Simulation summary

At the a collision-limit estimate on ωB97M-V//PBE0-D3(BJ) with Lindemann falloff level, the gas-phase reaction BHBr2 → BHBr + Br (remark: not checked against measurements) shows a log10 of an upper bound on the rate constant in s⁻¹ (300 °C, in 100 Pa of N2) of -26.2.
According to r2SCAN meta-GGA, an interstitial H2O (molecular or as 2 OH) in a-In-Ga-Zn-O with In:Ga:Zn = 1:3:2 (at a site beside a void where it rests at charge 0 as two hydroxyls, with O bonded to Ga at 1.91 Å, Zn at 2.05 Å, and O bonded to Zn at 2.03 Å, Zn at 2.06 Å, In at 2.17 Å, Fermi level at the conduction band minimum, against water vapour) (remark: a learned potential made the glass; not checked against measurements, and a related check on crystals missed; without dispersion; one site in one model; includes a lasting rearrangement of the glass) has a formation energy (charge 0) of -1.50 eV.
According to r2SCAN+rVV10, a surface Hf atom (bonded to 6 O, and to S of the adsorbate; 1.8 Å below the adsorbate-free surface's top heavy atom) beside intact adsorbed H2S on (-111)-oriented monoclinic HfO2 after surface hydroxylation (2.3 × 10¹⁴ terminal and 2.3 × 10¹⁴ bridging OH groups/cm²) (adsorbed at an areal density of 0.76/nm²) has a shortest bond length Hf-O of 2.04 Å, a longest bond length Hf-O of 2.24 Å and a bond length Hf-S (to the adsorbate) of 2.82 Å.
According to ωB97X-D3(BJ), gaseous MgMe⁺ (singlet, cation of: methylmagnesium) has a zero-point energy of 0.953 eV, a lowest harmonic wavenumber of 566 cm-1 and a highest harmonic wavenumber of 3194 cm-1.
According to harmonic transition-state theory on RPBE//rev-vdW-DF2, CH2CH dissociation into CH2 and CH on the Al-terminated (110) surface of γ-TiAl has a log10 of the forward rate constant in s⁻¹ (200 °C) of 3.5, a log10 of the forward rate constant in s⁻¹ (300 °C) of 5.2, a log10 of the forward rate constant in s⁻¹ (400 °C) of 6.4 and a log10 of the backward rate constant in s⁻¹ (300 °C, per site at unit coverages) of -0.4.
At the PW6B95-D3(BJ)//ωB97X-D3(BJ) level, an intermediate species in the gas-phase formation of Zr(SiH2F)F3 from ZrF4 and SiH2 via insertion (in the singlet state, with the new bonds and those yet to be cleaved) (remark: not checked against measurements) shows an enthalpy at 298 K relative to the separated reactants of -115.6 kJ/mol.
At the LAK + defect scattering theory level, a S_Rh center in Rh (Fm-3m) shows a residual resistivity in the dilute limit of 4.21 μΩ cm per at.%.
At the PBE0-D3(BJ)//ωB97X-D3(BJ) level, gaseous Ta(SH) (name: (sulfanyl)tantalum) (remark: not checked against measurements; a ground state's spin is unsure) shows a vertical ionization energy of 7.05 eV, an adiabatic ionization energy of 7.02 eV, a vertical electron affinity of 0.95 eV and an adiabatic electron affinity of 1.02 eV.
At the HSE06 hybrid DFT level, a La_Ga center in ZnInGaO4 (R3m) (modeled as ordered, uncharged defect) (remark: its small supercell probably lowers the symmetry) shows an on-site force constant of La (softest direction) of 18.2 eV/Å², an on-site force constant of La (intermediate direction) of 19.2 eV/Å² and an on-site force constant of La (stiffest direction) of 19.2 eV/Å².
According to rev-vdW-DF2, the reaction iPr-amd* + O* → CH3CH(CH3)NC(CH3)NC(CH3)CH3* + OH* on Cu(111) (iPr-amd: N,N'-diisopropylacetamidinate) (remark: not checked against measurements) has a reaction energy (each species adsorbed separately) of 0.08 eV.
According to r2SCAN+rVV10, the reaction N-H* + InMe3 → N-InMe2* + CH4 (first ligand exchange) on β-Si3N4(0001) with 6.0 NH2 and 6.0 NH per nm² (1.50 nm² cell) has a Bader charge of the reacting N atom at the transition state of -1.71 e, a Bader charge of the reacting H atom at the transition state of 0.38 e, a Bader charge of the reacting In atom at the transition state of 1.36 e and a Bader charge of the reacting C atom at the transition state of -0.42 e.
At the ωB97M-V//PBE0-D3(BJ) level, the gas-phase reaction Ru(chd)(CO)3 → Ru(CO)3 + chd (chd: 1,3-cyclohexadiene) (remark: not checked against measurements) shows a reaction enthalpy at 298 K of 269.5 kJ/mol.
At the DFT (PBEsol) level, the band of the O-H stretch of weakly hydrogen-bonded OH bonded to Si (one mode per cell) at the reacting site after the step O-H* + Si2Cl6 → O-Si(SiCl3)Cl2* + HCl (SiCl3 = trichlorosilyl) on amorphous SiO2 surface carrying 4.1 × 10¹⁴ OH/cm² (A_cell = 1.5 nm²) (remark: not checked against measurements; one small patch, and a learned potential made the glass; the product may have lower forms) shows an infrared intensity (per cell, field normal to the surface) of 79 km/mol.
According to HSE06 hybrid DFT, LaPt (Cmcm) (geometry optimized at the r²SCAN level, axis convention a < c < b) has a product ρλ of resistivity and mean free path (constant mean free path, along a) of 12.0 ×10⁻¹⁶ Ω m², a product ρλ of resistivity and mean free path (constant mean free path, along b) of 16.5 ×10⁻¹⁶ Ω m², a product ρλ of resistivity and mean free path (constant mean free path, along c) of 8.82 ×10⁻¹⁶ Ω m² and a product ρλ of resistivity and mean free path (constant mean free path, from the conductivity's mean over directions) of 11.7 ×10⁻¹⁶ Ω m².
At the rev-vdW-DF2 level, the reaction N2* → 2 N* on Si-terminated HfSi(210) (axes b < c < a) shows a N-N distance in the transition state (breaking bond) of 1.82 Å, a magnitude of the transition state's imaginary frequency (rigid slab) of 571 cm-1, a net Bader charge on the adsorbate in the transition state of -2.60 e and a zero-point correction to the forward barrier of -0.06 eV.
According to optB88-vdW//rev-vdW-DF2, atomic hydrogen adsorbed on nickel (111) (remark: the same calculation in rev-vdW-DF2 missed its lab check) has a formation energy (against H2(g)) of -0.49 eV.
At the r2SCAN meta-GGA level, the (20-25)[1-210] symmetric tilt grain boundary in hcp Os (remark: not checked against measurements; a lower structure may exist; the cut leaves faces that lie above the crystal's plain ones; may depend on the cell's size) shows a work of separation of 6.21 J/m².
At the rev-vdW-DF2//r2SCAN+rVV10 level, 1,2,4-triazole adsorbed on Si(100)-(2×1), with one Cl on each dimer atom (undissociated, 0.85 molecules/nm²) (remark: not checked against measurements) shows an adsorption energy (negative if bound) of -0.24 eV.
According to collision theory for hard spheres 5 Å across, the homogeneous gas reaction in which B(CH3)3 and AlH3 swap ligands to yield BH(CH3)2 and AlH2(CH3) (remark: not checked against measurements; no saddle was found, and the real rate may be far lower) has a log10 of an upper bound on the rate constant in cm³ molecule⁻¹ s⁻¹ (100 °C, high-pressure limit) of -9.4, a log10 of an upper bound on the rate constant in cm³ molecule⁻¹ s⁻¹ (200 °C, high-pressure limit) of -9.3, a log10 of an upper bound on the rate constant in cm³ molecule⁻¹ s⁻¹ (300 °C, high-pressure limit) of -9.2 and a log10 of an upper bound on the rate constant in cm³ molecule⁻¹ s⁻¹ (400 °C, high-pressure limit) of -9.2.
At the r2SCAN meta-GGA level, Ag at the Σ7 (321)[-111] symmetric tilt grain boundary in bcc Mo (Mo-site substitution at the site of greatest compression, GB area per solute 0.93 nm²) (remark: this method missed its lab check) shows a segregation energy from a substitutional site in bulk Mo (negative if bound) of -0.77 eV.
At the ωB97M-V//ωB97X-D3(BJ) level, gaseous Fe(C2Me2)(CO)3 (name: (2-butyne)tricarbonyliron) (remark: a ground state's spin is unsure) shows a change in the cation's energy on relaxing from the neutral's geometry of -1.21 eV.
According to r2SCAN meta-GGA, an O atom (bonded to 3 Ga; 3.08 Å from the defect) at an O vacancy holding one H (charge -1; as H on metal; the missing O was bonded to 3 Ga; nearest metals Ga at 1.8 Å, Ga at 1.9 Å, Ga at 2.4 Å, Ga at 3.3 Å and Ga at 3.6 Å) in Ga2O3 in the amorphous state (remark: such values missed their lab check; a learned potential made the glass; metals trap two of the electrons, and in HSE06 such forms are almost never as stable as charge +1) has a quadrupole coupling C_Q of ¹⁷O of 6.15 MHz and a field-gradient asymmetry η of 0.24.
At the binary-encounter-Bethe (BEB) theory on Hartree-Fock orbitals with an ωB97M-V threshold level, gaseous SiMe3(NMe2) (name: (dimethylamino)trimethylsilane (DMATMS)) (remark: not checked against measurements) shows a peak total electron-impact ionization cross section of 19.7 Å² and an electron energy at the peak of the ionization cross section of 74 eV.
According to HSE06 (partly with r2SCAN force constants) + T-matrix and Boltzmann transport, Cu on C's site in C (Fd-3m) (neutral, 3 unpaired electrons, 1e20 defects/cm³) (remark: the same calculation in r2SCAN missed its lab check; leaves out scattering by the defect's spin or reorientation; from a small supercell, whose images affect the defect strongly) has a lattice thermal conductivity at 300 K (free paths limited by boundaries to 20 nm) of 64.8 W/(m K), a lattice thermal conductivity at 300 K (free paths limited by boundaries to 100 nm) of 179 W/(m K) and a lattice thermal conductivity at 300 K (free paths limited by boundaries to 1000 nm) of 350 W/(m K).
According to harmonic transition-state theory on optB88-vdW//rev-vdW-DF2, the reaction CH2N* → HCN* + H* on Co(0001) (remark: the same calculation in rev-vdW-DF2 missed its lab check on barriers) has a log10 of the forward rate constant in s⁻¹ (200 °C) of 5.1, a log10 of the forward rate constant in s⁻¹ (300 °C) of 6.5, a log10 of the forward rate constant in s⁻¹ (400 °C) of 7.5 and a log10 of the backward rate constant in s⁻¹ (300 °C, per site at unit coverages) of 4.4.
According to r2SCAN+rVV10//rev-vdW-DF2, Sc(C2H4)Br2 on Al/Sc-terminated Al3Sc(111) (remark: the same calculation in rev-vdW-DF2 missed its lab check) has a formation energy (against Sc(s), HBr(g), CH4(g) and H2(g)) of -3.89 eV.
At the r2SCAN molecular dynamics level, the recoil ejection of TiF from the surface of initially bare TiN(100), then modified (added F: 5.6 per nm²) (kick along the outward normal to the group TiF as a whole, which has 5 Ti-N bonds to the surface and whose Ti lies 1.79 Å below the highest atom, 0.71 nm² cell at 0 K, one trajectory after a recoil of 8.993 eV) shows a gain in potential energy (at 120.88 fs) of 7.16 eV.
According to r2SCAN meta-GGA, an In atom (neighbours O at 2.02, 2.02, 2.07 and 2.09 Å; nearest metal Ga at 3.37 Å; 5.76 Å from the defect) at interstitial H (charge 0; as a hydroxyl; nearest metals Ga at 2.1 Å, Ga at 2.4 Å, In at 2.7 Å, Ga at 2.7 Å and Ga at 3.3 Å) in amorphous In-Ga oxide (In:Ga = 1:5) (remark: a learned potential made the glass; this form is never the stable one in HSE06) has a net s spin on the atom (in its PAW sphere) of 0.002 electrons, a net p spin on the atom (in its PAW sphere) of 0.000 electrons and a net d spin on the atom (in its PAW sphere) of 0.000 electrons.
At the optB88-vdW//rev-vdW-DF2 level, CH3NHCH2 on Ni-terminated δ-Ni2Si(100), axes b < a < c (remark: the same calculation in rev-vdW-DF2 missed its lab check) shows a formation energy (against CH4(g), NH3(g) and H2(g)) of 1.16 eV.
At the scalar-relativistic r2SCAN level, a pair of neutral Tc atoms in vacuum (lowest-energy electronic state found) shows an energy of the next electron configuration found above the lowest (0.4 Å apart) of 0.15 eV, an energy of the next electron configuration found above the lowest (0.45 Å apart) of 0.29 eV, an energy of the next electron configuration found above the lowest (0.5 Å apart) of 0.22 eV, an energy of the next electron configuration found above the lowest (0.6 Å apart) of 0.22 eV, an energy of the next electron configuration found above the lowest (0.7 Å apart) of 0.18 eV and an energy of the next electron configuration found above the lowest (0.8 Å apart) of 0.69 eV.
At the CCSD(T)//ωB97X-D3(BJ) level, gaseous V(NEtMe) (name: (ethylmethylamido)vanadium) (remark: not checked against measurements) shows a vertical ionization energy of 6.14 eV, an adiabatic ionization energy (the cation is rearranged) of 5.80 eV, a vertical electron affinity of 0.62 eV, an adiabatic electron affinity of 0.73 eV and an anion vertical detachment energy of 0.78 eV.
At the HSE06 hybrid DFT level, a vacancy on an O site in an Mo(110)/a-SiO2/Mo(110) stack enriched by 1.8 O atoms per square nanometre (distance to the outermost electrode plane 7.7 Å, interface 2, in am-SiO2, coordination 2 Si, sheet density 8.9×10¹³ cm⁻²) (remark: one site in one model; includes a wider rearrangement of the stack; not checked against measurements) shows a formation energy at the electrode's Fermi level (against O2 molecules) of 5.25 eV and a scavenging energy to move this site's O into the electrode (negative if favourable) (between the electrode's inner atoms) of 4.64 eV.